First-principles data

ordered LiMg0.5Cd0.5Bi (P-4m2) / DFT-LDA / elastic stiffness c44 24.31 GPa / VRH Poisson's ratio 0.275 / aggregate compressional wave velocity V_P 3.280 km s⁻¹ / shear sound speed (polycrystalline) 1.829 km s⁻¹ / Debye temperature derived from elastic moduli 206.6 K
Co4Cu3 (I4/mmm) / mBEEF / magnetic moment 0.99 μB per atom
Ti3TaNb2GeSi2 (Cm) / HSE06 hybrid DFT / calculated electronic band gap 0.00 eV
NbTiPt2S8 (C2/m) / HSE06 hybrid DFT (remark: doubtful: it includes the strain energy of another functional's geometry) / ΔE_f -0.85 eV atom⁻¹
Ba2MgSeO6 (Fm-3m) / DFT (PBEsol) / median photon energy of the optical transitions 9.045 eV / VRH Poisson's ratio 0.242 / aggregate compressional wave velocity V_P 6.132 km s⁻¹ / shear sound speed (polycrystalline) 3.579 km s⁻¹ / Debye temperature derived from elastic moduli 509.6 K
CH4N2O (P21212), at 2 GPa / PET-MAD-S 1.6+D3(BJ) (machine-learned potential) / minimum optical phonon frequency ω_min at the Γ point (imaginary modes negative) 56.16 cm⁻¹
NbSn2S4Se2 (P3m1) / rev-vdW-DF2 / mean atomic volume 23.0 A^3/atom
CrSn2TaO8 (Immm) / r²SCAN+rVV10 / magnetic moment 0.25 μB per atom
Cu2InSn (Amm2) / rVV10 / DOS near E_F (about ±0.2 eV) 0.310 states/eV per atom / mean magnitude of the group velocity on the Fermi surface 11.43 10⁵ m/s
Sn3S2Te4 (P3m1) / r²SCAN+rVV10 / DOS near E_F (about ±0.2 eV) 0.219 states/eV per atom
MoS3 (molybdenum trisulfide) (Pnma), +2.4% biaxial strain in the (001) plane, other dimensions held / non-SCC DFTB+LJ (tight binding) (remark: doubtful) / m_e* 2.56 m₀
MgZrNi2 (P42/mmc) / AM05 / DOS near E_F (about ±0.4 eV) 0.759 states/eV per atom
ZnMn2CrO6 (R3) / HSE06 hybrid DFT / maximum atom-resolved spin moment 3.600 μ_B
Ta2MoPt (P4/mmm) / MACE-MPA-0 (machine-learned potential) / Voigt–Reuss–Hill shear modulus 71.15 GPa / Young's modulus (Voigt–Reuss–Hill average) 194.2 GPa / elastic stiffness c11 359.5 GPa / elastic stiffness c12 208.2 GPa / elastic stiffness c13 183.2 GPa / elastic stiffness c33 300.8 GPa
YP (Fm-3m) / DFT (PBEsol) / theoretical density 4.524 g/cm³ / average nearest-neighbor distance 2.802 Å / lattice parameter a 5.604 Å / ⟨d⟩ from the Y site to its 6 NNs 2.802 Å; vs measured: density 4.32 g/cm³ (X-ray), a = 5.661 Å (NaCl type)
WFePt6 (P4/mmm) / DFT-LDA / DOS near E_F (about ±0.4 eV) 0.980 states/eV per atom / maximum atom-resolved spin moment 2.987 μ_B
Sn3SSe3Te2 (P3m1), P3m1 order with 0% unlike pairs / r²SCAN+D3(BJ) / DOS near E_F (about ±0.4 eV) 0.207 states/eV per atom / total energy minus that of the P3m1 configuration in which 25% of pairs are unlike -0.201 meV atom⁻¹
wolframite-type magnesium tungstate / TM (remark: doubtful) / m_h* (harmonic average over directions) 3.526 m₀
MnAu3Ga (P21/m), no spin / TASK / calculated electronic band gap 0.00 eV
RuNiSi (P4/nmm) / r2SCAN meta-GGA / mean atomic volume 12.2 A^3/atom
Nb3Ru5Cu4 (Pmmm) / DFT (PBEsol) / mean atomic volume 13.6 A^3/atom
ordered Ag2Zn0.5Cd0.5O4 (F-43m) / HSE06 hybrid DFT (remark: doubtful: the cells may be in different spin or electronic states, so their differences needn't come from the stated change) / calculated electronic band gap 0.00 eV
Ir7Al3 (C2/m) / DFT (PBEsol) / theoretical density 17.13 g/cm³ / average nearest-neighbor distance 2.516 Å / lattice parameter a 13.40 Å / cell length b 4.076 Å / c-axis lattice parameter 5.246 Å / lattice angle β of the conventional cell 105.2 deg
LuMoO4 (I41/amd) / DFT (PBEsol) / theoretical density 6.835 g/cm³ / average nearest-neighbor distance 1.889 Å / lattice parameter a 7.059 Å / c-axis lattice parameter 6.533 Å / ⟨d⟩ from the Lu site to its 8 NNs 2.327 Å